Calculated properties

rhombohedral Ni₄AgCuSn₂ (R3̄m, #166), (0001)-plane biaxial strain: +1.6% by DFT (PBE) => volume 14.5 Å³ per atom